First-principles data

| compound | symmetry | case | experiment | method | remark | specific surface energy [J/m²] |
|---|---|---|---|---|---|---|
| triclinic Mg4N12P6Te | P1, #1 | (1-11) facet | - | r²SCAN | may be polar | 1.4 |
| hexagonal As2CaO6 | P63/mcm, #193 | (10-12) facet | - | r²SCAN | - | 0.9 |
| cubic PaCoPb intermetallic | F-43m, #216 | (210) facet, non-spin-polarized | - | r²SCAN | perhaps lowered by a distortion | 1.3 |
| rhombohedral strontium hafnium sulfide (SrHfS3) | R-3, #148 | (01-12) facet | - | r²SCAN | - | 0.5 |
| trigonal Mo5Ru intermetallic | P-3m1, #164 | (11-20) facet | - | r2SCAN+rVV10 | - | 3.1 |
| cubic AuIn4Li4Mg4Pt3 | P-43m, #215 | (221) facet | - | GGA-PBEsol | - | 1.1 |
| hexagonal calcium oxide (CaO) | P63/mmc, #194 | (11-20) facet | CaO (Fm-3m): mean surface energy 1.31 J/m² (296 K, total surface energy, heat of solution) | r²SCAN | - | 0.9 |
| rhombohedral ordered Zr0.75Ti0.25SnO3 | R3m, #160 | (12-32) facet | - | r²SCAN | - | 1.0 |
| PtBeGe | F-43m | (110) surface | - | r²SCAN | - | 0.9 |
| monoclinic tin tungsten oxide (Sn3WO6) | C2/c, #15 | (001) facet | - | r²SCAN | - | 0.1 |
| NbC8 | P6/mmm | (10-12) surface | - | LDA | - | 0.5 |
| orthorhombic B2Ba2HgO6 | Pbca, #61 | (010) facet | - | r²SCAN | - | 0.4 |
| trigonal magnesium tin telluride (MgSn2Te3) | P-3m1, #164 | (01-11) facet | - | r2SCAN+rVV10 | - | 0.4 |
| monoclinic As10Ru4Sb2Th | C2/m, #12 | (100) facet | - | r²SCAN | - | 1.1 |
| trigonal H4Mg3O | P-3m1, #164 | (01-13) facet | - | r2SCAN+rVV10 | - | 0.8 |
| cubic hafnium nickel germanide (HfNiGe) | F-43m, #216 | (100) facet, non-spin-polarized | - | r2SCAN+rVV10 | - | 2.5 |
| monoclinic ISbTe | C2/m, #12 | (20-1) facet | - | r2SCAN+D4 | - | 0.1 |
| YZn2Ga | Cmcm | (111) surface | - | r²SCAN | - | 1.2 |
| orthorhombic yttrium indium telluride (Y3InTe2) | Immm, #71 | (010) facet | - | r2SCAN+rVV10 | - | 0.7 |
| tetragonal Ag2SiTe4Zn | I-4, #82 | (102) facet | - | r²SCAN | - | 0.3 |
| tetragonal NO5Sc6 | P4/mmm, #123 | (110) facet | - | r²SCAN | - | 1.2 |
| trigonal Ni2Ga2Al intermetallic | P-3m1, #164 | (11-20) facet, non-spin-polarized | - | r²SCAN | - | 1.6 |
| Mo2AlSi3 | P3112 | (11-21) surface | - | r²SCAN | - | 2.3 |
| Fe3Pt | Pm-3n | (211) surface | - | r²SCAN | - | 2.3 |